crystal, space group, case, theory, remark, result
Pd2K4S5O, Cm, -, r2SCAN, -, calculated VBM–CBM gap 0.72 eV
WHfSi, Pnma, -, PBEsol, -, E_form -0.67 eV/atom
NaKS, P4/nmm, -, HSE06, -, calculated minimum vertical band gap 3.495 eV
A15 AlV3, -, -, AM05, -, V/N 13.4 Å3/atom
CdLi2SiS3Te, Cm, -, MS1, -, V/N 22.8 Å3/atom
TiNH, F-43m, -, HSE12, -, calculated minimum vertical band gap 1.745 eV
MoW2GeC4, P3m1, on the lattice of W2MoSiC4, r2SCAN+rVV10, -, electronic density of states near the Fermi level (within about 0.2 eV) 0.449 states/eV per atom
Zn3AuRh2, Cmmm, -, BEEF-vdW, -, V/N 14.8 Å3/atom
ordered Mg0.25Cd0.75S, R3m, -1.5% biaxial strain in the (10-10) plane, HISS, -, calculated VBM–CBM gap 2.95 eV
SnK2F6, P-31m, -, r2SCAN, without LO-TO splitting, highest optical phonon frequency at Γ 568 1/cm
Co5Ta3, Cmmm, -, r2SCAN+rVV10, -, V/N 12.8 Å3/atom
PtCoW, Imm2, -2% uniaxial strain along [010], r2SCAN, -, electronic density of states near the Fermi level (within about 0.2 eV) 0.707 states/eV per atom; average Fermi velocity 4.221 10⁵ m/s; total energy per atom referenced to zero strain 3.468 meV atom⁻¹; uniaxial stress (tension positive) -4.142 GPa
Ca4InGa5Si2, Imm2, -, PET-OMat-S (machine-learned potential), -, E_form -0.39 eV/atom
In2Pd3Ge, P6/mmm, -, HSE06, -, E_form -0.47 eV/atom
Zn2MgSe3, P3m1, -, PBEsol, -, V/N 23.6 Å3/atom
CdNi2Si2, I4/mmm, -, PBEsol, -, "Drude ħω_p (rms average over x, y and z) 5.538 eV; in-plane Drude plasma frequency 5.663 eV; c-axis unscreened plasma energy 5.280 eV; orientation-averaged ρλ product 9.686 10⁻¹⁶ Ω m²; resistivity–mean free path product in the basal plane 9.354 10⁻¹⁶ Ω m²; ρλ figure of merit for c-axis transport 10.43 10⁻¹⁶ Ω m²"